Simulation summary

Task: estimate the HSE06 + Boltzmann transport with a constant relaxation time result for the Y-Cu-Sn compound YCu$_2$Sn$_2$ (space group P4/nmm, #129) (r2SCAN-relaxed structure) (remark: the same calculation in r2SCAN missed its lab check on Hall coefficients for a constant mean free path).
Answer: ordinary low-field Hall coefficient R$_H$ for B ∥ a at 295 K (negative for electrons) 0.951 ×10⁻¹⁰ m³/C, 295 K low-field ordinary Hall coefficient (B along c, electrons negative, holes positive) 1.25 ×10⁻¹⁰ m³/C and low-field ordinary Hall constant at 295 K, averaged over field directions (positive if hole-like) 1.05 ×10⁻¹⁰ m³/C

Q: What does ωB97M-V/SMD//B3LYP-D4 give for the aqueous oxidation of the Si-H bond of Si(SiH3)(OH)2-H (a cluster model of silicon) by HO2⁻ (3 further explicit waters, etchant at 1 mol/L, multistep oxidation) (remark: this method missed its lab check)?
A: The Gibbs energy of activation at 25 °C taken as the largest increase from the reactants or any preceding minimum is 63.9 kJ/mol, the log10 of the Eyring rate constant per bond (s⁻¹) at 25 °C and 1 M etchant is 1.6 and the log_10 of the per-bond second-order Eyring rate constant (M⁻¹ s⁻¹) at 25 °C in the dilute limit is 4.4.

Q: What does LC-ωPBE-D3(BJ)/SMD//B3LYP-D4 give for HCl attack in aqueous solution that breaks the Si–Si bond of the silicon model compound SiH$_3$-SiH$_3$ (3 extra explicit H2O, [preassociated etchant] = 1 M, direct route, no adduct) (remark: this method missed its lab check)?
A: The Gibbs energy of activation at 25 °C taken as the largest increase from the reactants or any preceding minimum is 140.3 kJ/mol and the log10 of the pseudo-first-order Eyring rate constant per bond in s⁻¹ at 25 °C and 1 mol/L preassociated etchant is -11.8.

Q: What does DFT-LDA give for polar orthorhombic (Pca21) ZrO$_2$ with Sc on 6.25% of the cation sites and compensating vacancies on 1.56% of the O sites ((111)-oriented film at -3% biaxial strain, single Zr$_{30}$Sc$_2$O$_{63}$ special quasirandom structure) (remark: not checked against measurements)?
A: The direction-averaged clamped-strain static permittivity is 24.4, the static dielectric constant normal to the film at fixed strain is 24.7, the average high-frequency dielectric constant ε$_∞$ is 5.46, the κ along the long axis a (static, fixed strain) is 19.9, the ε$_b$ at fixed strain (static) is 24.1 and the κ along the polar axis c (static, fixed strain) is 29.2.

Task: estimate the transition-state theory on r2SCAN+rVV10 result for a single Ru adatom on clean GaAs(110) (remark: this method missed its lab check on barriers; it lies within the top layers, so is no ordinary adatom; functionals disagree on its spin).
Answer: hopping rate per path in the easiest direction at 25 °C 0.0017 s⁻¹, hopping rate per path in the easiest direction at 100 °C 1.9 s⁻¹, hopping rate per path in the easiest direction at 250 °C 5500 s⁻¹ and hopping rate per path in the easiest direction at 400 °C 460000 s⁻¹

Task: estimate the DD-PBE0 on HSE06 geometries result for $\mathrm{O_{i}}$ in c-In$_2$O$_3$ (charge +1, spin 1/2, about C1 symmetry, nucleus: In with 6 O at 2.08 to 2.21 Å, 3.15 Å from the atom with the most spin) (remark: the isotropic part lacks core polarization).
Answer: A$_{iso}$(¹¹⁵In) -25.7 MHz and ¹¹⁵In dipolar hyperfine coupling T (A∥ = A$_{iso}$ + 2T) -0.36 MHz

Q: What does B2GP-PLYP-D3(BJ)//ωB97X-D3(BJ) give for gaseous BMe2Cl (name: chlorodimethylborane)?
A: The vertical ionisation energy (VIE) is 10.77 eV and the adiabatic ionisation potential (AIP) is 10.27 eV.

Task: estimate the ωB97M-V/C-PCM//B3LYP-D4 result for the aqueous cleavage of the Ga-N bond of Ga(OH)2(H2O)-NHGa(OH)2(H2O) (a cluster model of GaN) by oxalic acid (pathway with the entering group first bound to the metal, at 1 M etchant with 3 more explicit waters) (remark: this method missed its lab check; includes the metal's uptake of water; the metal may hold too few waters; forms with a further bridge, which can be much lower, were left out).
Answer: ΔG$_{RC}$ relative to isolated reactants (T = 25 °C) 4.2 kJ/mol, G(first intermediate) − G(separated reactants) at 25 °C (intermediate with the bond intact and a new non-water group on the metal) -10.7 kJ/mol, ΔG(separated reactants → transition state 2) for forming the Ga–O bond at 25 °C 1.2 kJ/mol, G(INT2) − G(separated reactants) at 25 °C (bond intact, new non-aqua ligand on the metal) -58.2 kJ/mol and Gibbs energy ΔG of the post-reactive complex relative to the reactants at infinite separation (25 °C) -95.5 kJ/mol

Q: What does r2SCAN+rVV10 give for wurtzite Al$_{0.67}$Sc$_{0.33}$N with 33.3% Ga on the cation sublattice (stress-free, Sc$_{16}$Al$_{16}$Ga$_{16}$N$_{48}$ SQS supercell, one configuration) (remark: this method missed its lab check)?
A: The ε$_∞$,⊥ is 5.35 and the ε$_∞$,∥ is 5.54.

Task: estimate the DFT (PBEsol) result for ordered PtCd$_{0.5}$Zn$_{0.5}$ (space group P4/mmm, #123) (r2SCAN-relaxed structure).
Answer: a-axis ρ₀λ figure of merit in the constant-mean-free-path approximation 13.1 ×10⁻¹⁶ Ω m², c-axis ρ₀λ figure of merit in the constant-mean-free-path approximation 9.56 ×10⁻¹⁶ Ω m² and ρ×λ figure of merit (constant mean free path, from the isotropic average of the conductivity tensor) 11.6 ×10⁻¹⁶ Ω m²

Task: estimate the RPBE//rev-vdW-DF2 result for hydrogenation of the surface acac ligand to Hacac* by N$_2$H$_4$*, leaving NH$_2$NH*, on Ru(10$\bar{1}$5) (Hacac: acetylacetone (enol), acac: acetylacetonate).
Answer: energy barrier measured from the isolated adsorbed reactants 0.47 eV

Task: estimate the rev-vdW-DF2 result for an adlayer of MoCp on Mo/Si-terminated tetragonal MoSi2(110) (1.61 nm² cell) (remark: not checked against measurements; at best metastable in rev-vdW-DF2; a forced packing, past saturation).
Answer: E$_f$ per adsorbate at 5.6 nm⁻² (average, referenced to Mo(s), CH$_4$(g) and H$_2$(g)) 6.10 eV

Task: estimate the PBE0-D3(BJ)/SMD//B3LYP-D4 result for the aqueous cleavage of the Si-H bond of SiH(SiH3)2-H (a cluster model of silicon) by HO2⁻ (keeping its O-O bond) (3 added explicit waters, c(etchant) = 1 mol/L, along the associative path) (remark: this method missed its lab check).
Answer: ΔG$_{RC}$ relative to isolated reactants (T = 25 °C) 26.9 kJ/mol, activation free energy from the separated reactants to the first transition state (Si–O bond formation) at 25 °C 33.6 kJ/mol, Gibbs free energy of the intermediate (adduct) relative to the separated reactants at 25 °C 26.0 kJ/mol, Gibbs energy change from the separated reactants to transition state 2 (Si–H bond scission accompanied by hydrogen transfer) at 25 °C 65.6 kJ/mol and Gibbs energy ΔG of the post-reactive complex relative to the reactants at infinite separation (25 °C) -22.3 kJ/mol

Task: estimate the r2SCAN meta-GGA result for an O atom (bonded to 2 Ga and 1 Zn; 2.68 Å from the defect) at an O vacancy (charge +2; the missing O was bonded to 3 Ga; nearest metals Ga at 2.4 Å, Ga at 2.5 Å, Ga at 2.6 Å, Ga at 2.8 Å and Zn at 3.0 Å) in amorphous Ga-Zn oxide (Ga:Zn = 2:1) (remark: such values missed their lab check; a learned potential made the glass; includes a lasting rearrangement of the glass).
Answer: ¹⁷O quadrupolar coupling constant C_Q 5.60 MHz and electric-field-gradient (EFG) asymmetry η 0.71

Q: What does ωB97M-V//ωB97X-D3(BJ) give for gaseous YF2⁻ (anion of: yttrium difluoride)?
A: The ground-state spin multiplicity (2S + 1) is 1.

Q: What does BEEF-vdW on rescaled rev-vdW-DF2 geometries give for substitutional P at the W site 3.1 Å below the Si-terminated (112) surface of tetragonal WSi$_2$ (remark: the same calculation in rev-vdW-DF2 missed its lab check on pure metals; metastable, as a structure with a displaced host atom lies lower)?
A: The substitutional impurity formation energy (μ_P set by gaseous PH$_3$ minus 3/2 H$_2$, μ_W by bulk solid W) is 3.26 eV and the energy change on moving the impurity to this site from an equivalent site 5.1 Å below the surface is -0.63 eV.